{"compound": "hydroxylated α-Al2O3 (0001) with a bridging OH density of 15.3 nm⁻²", "system": "reaction O-H* + B(NMe2)3 → O-B(NMe2)2* + HNMe2 (first ligand exchange), 1.37 nm² cell", "method": "r²SCAN+rVV10", "product bond length r(B–O) for the newly formed bond [angstrom]": 1.37}